{"compound": "uncharged 180° domain wall in an SnS-type monolayer of Sn2STe (Sn and S above, Sn and Te below)", "system": "started on a row with an upper metal, two walls per 6 cells", "method": "r²SCAN+rVV10", "remark": "not checked against measurements; the wall may be at a saddle, and functionals differ widely", "σDW (negative if stripe domains are more stable) [meV/Å]": 68.80, "peak polar displacement between the walls normalised to that of the uniformly polarised layer": 1.06}